Calculated properties

Hf3WSe2Te6 (P3m1, No. 156) / r2SCAN+rVV10 (remark: doubtful: it includes the strain energy of another functional's geometry) / enthalpy of formation -0.69 eV per atom
beta-gallium(II) sulfide, biaxially strained by +3% in the (0001) plane / PBE+D3(BJ) / minimum optical phonon frequency ω_min at the Γ point (imaginary modes negative) 28.58 cm⁻¹
Ge2MoCrTe6, ultrathin sheet / DFT-PBE / largest local magnetic moment (spin contribution) 3.149 μ_B
BiSbSeTe2 (R3m, No. 160) / HSE06@PBE (remark: doubtful: the gap is so narrow that the bands may be crossed or inverted) / calculated bandgap 0.02 eV
RuHfSr2O6 (C2/m, No. 12), biaxially strained by +1.5% in the (001) plane / MS2 / near-Fermi-level density of states (DOS, window half-width ≈ 0.2 eV) 0.162 states/eV per atom / spin polarisation of the electronic states near the Fermi level -98.56 % / largest local magnetic moment (spin contribution) 1.454 μ_B
Ti2LaLiO6 (I-42m, No. 121), at p = 3 GPa / DFT-PBEsol / mean atomic volume 10.9 Å3/atom
GaInPAs (P3m1, No. 156) / PET-MAD-S 1.6 (machine-learned potential) / elastic tensor component C44 28.67 GPa / Hill-averaged Poisson ratio 0.276 / H_V (empirical estimate) 5.142 GPa / isotropic aggregate V_P 4.700 km s⁻¹ / v_t (polycrystal) 2.616 km s⁻¹ / Debye characteristic temperature from elastic data 299.7 K
WTe2, sheet, -1.6% uniaxial strain in its plane, at right angles to a shortest lattice vector / HSE06@PBE (remark: doubtful: the step to a band edge, which was taken from another method's bands, may not hold here) / IP 4.81 eV